{"formula": "cesium hexafluoroiodate(V)", "sg": "R-3, No. 148", "case": "(11-20) surface, slab thickness = 16.2 Å", "xc": "r²SCAN+SOC", "remark": "doubtful: it includes the strain energy of another functional's geometry", "surface energy [J/m²]": -0.07}
{"formula": "PtPdSi4", "sg": "R-3m, No. 166", "case": "(11-20) surface, slab thickness = 4.1 Å", "xc": "PBEsol", "surface energy [J/m²]": 1.18}
{"formula": "BeZn3SeTe3", "sg": "Cm, No. 8", "case": "(010) surface, slab thickness = 4.1 Å", "xc": "SevenNet-l3i5 (machine-learned potential)", "surface energy [J/m²]": 0.16}
{"formula": "γ-LiFeO2", "sg": "I41/amd", "case": "(001) surface, 8.1 Å film", "xc": "r2SCAN", "surface energy [J/m²]": 0.94}
{"formula": "thulium pyrosilicate", "sg": "C2/m, No. 12", "case": "(110) surface, slab thickness = 5.3 Å", "xc": "r2SCAN", "remark": "not the ground state", "surface energy [J/m²]": 1.25}
{"formula": "Ni2Se3", "sg": "R-3c", "case": "(0001) surface, 5.2 Å film", "xc": "HSE06", "remark": "doubtful: it includes the strain energy of another functional's geometry", "surface energy [J/m²]": 0.20}
{"formula": "Ir8Cu", "sg": "I4/mmm, No. 139", "case": "(100) surface, slab thickness = 16.2 Å", "xc": "BEEF-vdW", "remark": "doubtful: it includes the strain energy of another functional's geometry", "surface energy [J/m²]": 2.84}
{"formula": "Au9Sn", "sg": "C2/m, No. 12", "case": "(010) surface, slab thickness = 4.2 Å", "xc": "PBEsol", "surface energy [J/m²]": 1.06}
{"formula": "BaAgSbSe3", "sg": "P21/m", "case": "(010) surface, 10.6 Å film", "xc": "HSE06", "remark": "doubtful: it includes the strain energy of another functional's geometry", "surface energy [J/m²]": 0.44}
{"formula": "ZrPtGe", "sg": "Pnma, No. 62", "case": "(010) surface, slab thickness = 5.9 Å", "xc": "HSE06", "remark": "doubtful: it includes the strain energy of another functional's geometry", "surface energy [J/m²]": 2.25}
{"formula": "Fe2Pd3Ni", "sg": "C2/m, No. 12", "case": "(100) surface, slab thickness = 3.9 Å", "xc": "r2SCAN", "surface energy [J/m²]": 1.87}
{"formula": "SrScHfPt2", "sg": "I-4m2, No. 119", "case": "(100) surface, slab thickness = 4.5 Å", "xc": "r²SCAN+SOC", "surface energy [J/m²]": 1.28}
{"formula": "TaPd2", "sg": "Immm", "case": "(100) surface, 5.7 Å film", "xc": "HISS+SOC", "remark": "doubtful: it includes the strain energy of another functional's geometry", "surface energy [J/m²]": 2.38}
{"formula": "LaY4Au5", "sg": "P4/mmm, No. 123", "case": "(110) surface, slab thickness = 7.5 Å", "xc": "HSE06", "remark": "doubtful: it includes the strain energy of another functional's geometry", "surface energy [J/m²]": 1.00}
{"formula": "Ir2NiO6", "sg": "P42/mnm, No. 136", "case": "(001) surface, slab thickness = 4.6 Å", "xc": "SevenNet-l3i5 (machine-learned potential)", "surface energy [J/m²]": 1.67}
{"formula": "ordered Mg0.8Zn0.2Rh", "sg": "P4/mmm, No. 123", "case": "(110) surface, slab thickness = 4.3 Å", "xc": "r2SCAN", "surface energy [J/m²]": 1.67}
{"formula": "HfTaAu", "sg": "P4/nmm, No. 129", "case": "(100) surface, slab thickness = 10.3 Å", "xc": "PET-OMAD-S (machine-learned potential)", "surface energy [J/m²]": 2.21}
{"formula": "TaCo3", "sg": "I4/mmm, No. 139", "case": "(100) surface, slab thickness = 7.2 Å", "xc": "EAM (force field)", "surface energy [J/m²]": 2.20}
{"formula": "Ta5W4Cu", "sg": "P4/mmm, No. 123", "case": "(110) surface, slab thickness = 9.1 Å", "xc": "PET-OMAD-S (machine-learned potential)", "surface energy [J/m²]": 2.92}
{"formula": "MgLa2IrO6", "sg": "P21/c, No. 14", "case": "(010) surface, slab thickness = 8.4 Å", "xc": "MACE-MPA-0 (machine-learned potential)", "surface energy [J/m²]": 1.11}
{"formula": "rubidium bisulfide", "sg": "P21/m, No. 11", "case": "(010) surface, slab thickness = 20.2 Å", "xc": "r2SCAN", "surface energy [J/m²]": 0.22}
{"formula": "RhPdGa", "sg": "I4mm, No. 107", "case": "(100) surface, slab thickness = 11.6 Å", "xc": "PET-OMAD-S (machine-learned potential)", "surface energy [J/m²]": 2.01}
{"formula": "RhIn2", "sg": "P-62m, No. 189", "case": "(10-10) surface, slab thickness = 6.4 Å", "xc": "PBEsol", "surface energy [J/m²]": 1.18}
{"formula": "IrCuAl2", "sg": "Cmme, No. 67", "case": "(110) surface, slab thickness = 8.6 Å", "xc": "r2SCAN", "surface energy [J/m²]": 1.77}